DFT results

YTaN₂F₂ (No. 115) | SevenNet-0 (machine-learned potential) | lowest q = 0 optical phonon frequency ν_opt (minus sign if imaginary) -107.3 1/cm
Mg4Te3Se (P-43m) | PET-OMat-S+D3(BJ) (machine-learned potential) | volume per atom 31.1 Å³ per atom
InAl5N6 (Cm), -1.2% biaxial strain in the (100) plane | r²SCAN | cell parameter a 11.71 Å | lattice parameter b 3.128 Å | c 7.442 Å | mass per unit volume 4.196 g/cm³ | mean nearest-neighbor separation 1.896 Å | d_min(In–first shell) 2.082 Å
MgZn₅O₆ (No. 8) | MACE-MPA-0 (machine-learned potential) (remark: without LO-TO splitting) | highest phonon wavenumber at q = 0 (without LO–TO splitting) 549 1/cm
Mg₅Cd₂O₇ (No. 166) | MACE-MPA-0 (machine-learned potential) | lowest q = 0 optical phonon frequency ν_opt (minus sign if imaginary) 59.20 1/cm
Mg₃Cu₃As₄ (No. 215), (001)-plane biaxial strain: +1% | PET-OMat-S (machine-learned potential) | volume per atom 20.4 Å³ per atom
CdZn3O4 (Cm), +2.25% biaxial strain in the (001) plane | SevenNet-l3i5 (machine-learned potential) | volume per atom 13.7 Å³ per atom
alpha-Si₃N₄, (0001)-plane biaxial strain: -3% | PBE | ε_⊥ (normal to the (0001) plane) 1.829 %